compound & space group & functional & result \\
\hline
Cs$_{2}$CdZn$_{2}$O$_{4}$ & C2/m, #12 & DFT (r2SCAN) & electrons per atom (filled shells, Cs 5p) 5.9; band centre from the valence band top (filled shells, Cs 5p) -8.26 eV; electrons per atom (filled shells, Cd 4d) 9.9; band centre from the valence band top (filled shells, Cd 4d) -7.18 eV; electrons per atom (filled shells, Zn 3d) 9.9; band centre from the valence band top (filled shells, Zn 3d) -5.13 eV \\
tantalum pentafluoride (TaF$_{5}$) & P2$_{1}$/c, #14 & r2SCAN+rVV10 & electrons per atom (filled shells, Ta 5d) 2.0; band centre from the valence band top (filled shells, Ta 5d) -3.00 eV; electrons per atom (filled shells, F 2p) 5.5; band centre from the valence band top (filled shells, F 2p) -1.61 eV \\
C$_{24}$H$_{20}$Br$_{2}$N$_{2}$O$_{4}$ & P-1, #2 & r2SCAN+rVV10 & electrons per atom (filled shells, C 2p) 2.7; band centre from the valence band top (filled shells, C 2p) -4.56 eV; electrons per atom (filled shells, H 1s) 0.7; band centre from the valence band top (filled shells, H 1s) -5.26 eV; electrons per atom (filled shells, O 2p) 4.2; band centre from the valence band top (filled shells, O 2p) -4.14 eV \\
DyWB$_{4}$ & Pbam, #55 & DFT (r2SCAN) & electrons per atom (filled shells, Dy 5d) 2.1; band centre from the valence band top (filled shells, Dy 5d) -3.81 eV; electrons per atom (filled shells, W 5d) 4.7; band centre from the valence band top (filled shells, W 5d) -3.32 eV; electrons per atom (filled shells, B 2p) 2.5; band centre from the valence band top (filled shells, B 2p) -4.46 eV \\